a vacuum-separated Hf₀.₅Zr₀.₅O₂ (112) slab containing 8 cation planes and constructed from the tetragonal structure (space group P42/nmc) (indexing basis (a, b, c) = (3.6, 3.6, 5.2) Å, interleaved Hf and Zr planes, ε∥ = +1.5% (biaxial), both faces bare) was studied in HSE06 on r2SCAN+rVV10 geometries (remark: not checked against measurements; it may have no barrier to the lower form; only metastable; the k-mesh can miss a band edge), where its χ (bulk CBM, two-surface average) equals 1.99 eV. an unsupported (101) nanosheet comprising 8 cationic layers of orthorhombic Pca21-HfO₂ (bulk polarization along c, pristine surfaces) was studied in HSE06 on r2SCAN+rVV10 geometries (remark: not checked against measurements; it may have no barrier to the lower form; only metastable; the k-mesh can miss a band edge), where its electron affinity χ of the positively poled surface, referenced to the bulk conduction band minimum equals 0.04 eV and its electron affinity from the bulk CBM at the negative polar surface equals 2.81 eV. Within r2SCAN+rVV10, a free-standing (001) film of 6 cation layers cut from tetragonal (P42/nmc) ZrO2 (indexed on a 3.6 × 3.6 × 5.2 Å cell, with 2 HCl taken up on each face per 26 Å² cell) (remark: not checked against measurements; sensitive to the arrangement of H; the k-mesh can miss a band edge) is found to have a χ (bulk CBM, two-surface average) of 4.64 eV. Within one-shot HSE06 on r2SCAN+rVV10 orbitals and geometries, a freestanding anatase-phase (I41/amd) TiO₂ nanosheet with (100) faces and 8 cation layers (both faces substituted, each with 4 × (NH instead of O) per 72 Å², 2×1 cell) (remark: not checked against measurements; sensitive to the arrangement of H; one-shot gaps come out too wide in this compound; the k-mesh can miss a band edge) is found to have an electron affinity referenced to the mean vacuum level of the two surfaces of 3.17 eV and a calculated bandgap (counting any surface states) of 3.38 eV. Within one-shot HSE06 on r2SCAN+rVV10 orbitals and geometries, a freestanding MgO thin film with (210) surfaces and 16 cation layers derived from the Fm-3m rocksalt structure ((2×1) cell, 2 HF(ads)/39 Å² on each side) (remark: not checked against measurements; sensitive to the arrangement of H; the k-mesh can miss a band edge) is found to have a χ (bulk CBM, two-surface average) of 0.57 eV. a freestanding rutile-type SnO₂ (P42/mnm) nanosheet with (101) faces and a thickness of 6 cation layers (1 HCl(ads) per side per cell, cell area 27 Å²) was studied in one-shot HSE06 on r2SCAN+rVV10 orbitals and geometries (remark: not checked against measurements; sensitive to the arrangement of H; a one-shot gap may be too wide; the k-mesh can miss a band edge), where its electron affinity referenced to the mean vacuum level of the two surfaces equals 6.08 eV and its calculated bandgap (counting any surface states) equals 2.96 eV.